Calculated properties

[MACE-MPA-0 (machine-learned potential)] Fe1 Ru7 [Fm-3m, No. 225]: modulus of rigidity (Hill average) = 176.4 GPa, Young's modulus E in the Hill approximation = 438.1 GPa, C11 = 448.7 GPa, C12 = 199.5 GPa, C44 = 222.8 GPa, Poisson's ratio νH in the Hill approximation = 0.242
[MACE-MPA-0 (machine-learned potential)] Lu4AlSiNO8 [P21/c]: modulus of rigidity (Hill average) = 71.91 GPa, Young's modulus E in the Hill approximation = 185.8 GPa, Poisson's ratio νH in the Hill approximation = 0.292, longitudinal wave velocity of the polycrystalline aggregate = 5.641 km/s, vt (polycrystal) = 3.058 km/s, elastic Debye temperature θD = 433.0 K
[MACE-MPA-0 (machine-learned potential)] Cu1 Mn7 N2 [P4/mmm, No. 123]: modulus of rigidity (Hill average) = 89.08 GPa, Young's modulus E in the Hill approximation = 224.8 GPa, C11 = 297.2 GPa, C12 = 85.18 GPa, C13 = 90.30 GPa, C33 = 289.1 GPa
[PBEsol] ZnSe [P42/mnm]: modulus of rigidity (Hill average) = 19.56 GPa, Young's modulus E in the Hill approximation = 52.89 GPa, C11 = 73.38 GPa, C12 = 49.87 GPa, C13 = 45.75 GPa; vs experimental value: ZnSe (F-43m): shear modulus = 29.1 GPa, Young's modulus = 69 GPa
[MACE-MPA-0 (machine-learned potential)] Co3 Ge4 Zr1 [Pm, No. 6]: modulus of rigidity (Hill average) = 44.35 GPa, Young's modulus E in the Hill approximation = 118.0 GPa, Poisson's ratio νH in the Hill approximation = 0.330, longitudinal wave velocity of the polycrystalline aggregate = 4.722 km/s, vt (polycrystal) = 2.379 km/s, elastic Debye temperature θD = 323.5 K
[PET-OMat-S (machine-learned potential)] Co2 Mo1 Pt3 [P-6m2, No. 187]: modulus of rigidity (Hill average) = 78.27 GPa, Young's modulus E in the Hill approximation = 209.5 GPa, C11 = 310.3 GPa, C12 = 185.4 GPa, C13 = 147.5 GPa, C33 = 366.5 GPa
[PET-OMat-S (machine-learned potential)] C2 Ta1 V2 [C2/c, No. 15]: modulus of rigidity (Hill average) = 124.9 GPa, Young's modulus E in the Hill approximation = 317.9 GPa, Poisson's ratio νH in the Hill approximation = 0.272, longitudinal wave velocity of the polycrystalline aggregate = 6.655 km/s, vt (polycrystal) = 3.722 km/s, elastic Debye temperature θD = 549.6 K
[rVV10] C4H20B4I2N2O6 [P-1, No. 2], 3 GPa: modulus of rigidity (Hill average) = 10.49 GPa, Young's modulus E in the Hill approximation = 28.24 GPa, Poisson's ratio νH in the Hill approximation = 0.347